Simulation summary

When a film of Hf3Rh5 on c-BN (110) is calculated with r²SCAN, the interfacial energy γ is 3.60 J m⁻². When a film of Ru2Si on H-terminated diamond (001) is calculated with r²SCAN, the interfacial energy γ is 2.34 J m⁻². We ran r²SCAN on La on BAs(001) and found that its interfacial energy γ is -2.41 J m⁻². When TaRh3 on β-Ga2O3(100) is calculated with r²SCAN, the interfacial energy γ is 2.06 J m⁻². We ran r²SCAN on a film of Zr3Au on AlGaN2 (0001) and found that its interfacial energy γ is -0.32 J m⁻². When a film of AuPb2 on 4H-SiC (000-1) is calculated with r²SCAN, the interfacial energy γ is 1.83 J m⁻². We ran r²SCAN on YSi on β-Ga2O3(100) and found that its interfacial energy γ is -3.29 J m⁻². When a film of YPt3 on BeTe (001) is calculated with r²SCAN, the interfacial energy γ is -0.01 J m⁻². We ran r²SCAN on PtPb4 on diamond(001) and found that its interfacial energy γ is 4.37 J m⁻². When a film of TaPd3 on InGaP2 (110) is calculated with r²SCAN, the interfacial energy γ is 0.42 J m⁻². We ran r²SCAN on a film of V2AlC on CdS (0001) and found that its interfacial energy γ is 0.10 J m⁻². We ran r²SCAN on a film of Ho on Cd2SeTe (110) and found that its interfacial energy γ is -3.32 J m⁻². When TiC on AlGaN2(0001) is calculated with r²SCAN, the interfacial energy γ is -0.12 J m⁻². We ran r²SCAN on a film of CoSi2 on F-terminated diamond (001) and found that its interfacial energy γ is -2.22 J m⁻². We ran r²SCAN on a film of HfNi2Si2 on AlP (001) and found that its interfacial energy γ is 1.05 J m⁻². When a film of Y5Ge3 on 6H-SiC (000-1) is calculated with r²SCAN, the interfacial energy γ is 1.39 J m⁻². We ran r²SCAN on a film of RhAs on GaAs (001) and found that its interfacial energy γ is 0.87 J m⁻². When Lu3Si5 on Si(001), with segregated Pt is calculated with r²SCAN, the interfacial energy γ is 0.32 J m⁻². We ran r²SCAN on TiSi on CdSe(0001) and found that its interfacial energy γ is 0.35 J m⁻². We ran r²SCAN on a film of ZrC on N-terminated diamond (110) and found that its interfacial energy γ is 6.51 J m⁻². We ran r²SCAN on a film of PtSn4 on AlGaN2 (0001) and found that its interfacial energy γ is 1.27 J m⁻². When a film of ZrGa2 on Si (001) is calculated with r²SCAN, the interfacial energy γ is 0.95 J m⁻². We ran r²SCAN on a film of CuTe on AlN (10-10) and found that its interfacial energy γ is 1.90 J m⁻². When YZn on β-Ga2O3(001) is calculated with r²SCAN, the interfacial energy γ is -2.88 J m⁻². When a film of YGe on InAs (001) is calculated with r²SCAN, the interfacial energy γ is -0.18 J m⁻². We ran r²SCAN on a film of TiNi2Ga on Ge (001) and found that its interfacial energy γ is 0.82 J m⁻². When Pd3Sn on AlN(0001) is calculated with r²SCAN, the interfacial energy γ is 2.13 J m⁻². We ran r²SCAN on a film of Zr2Si on Si (111), with segregated As and found that its interfacial energy γ is 0.66 J m⁻². When a film of Pt3Te4 on AlGaN2 (0001) is calculated with r²SCAN, the interfacial energy γ is 1.20 J m⁻². We ran r²SCAN on a film of α-FeSi2 on Si (001) and found that its interfacial energy γ is 1.25 J m⁻². When a film of Ta on diamond (110) is calculated with r²SCAN, the interfacial energy γ is 2.85 J m⁻². When a film of Lu on AlAs (110) is calculated with r²SCAN, the interfacial energy γ is -1.61 J m⁻².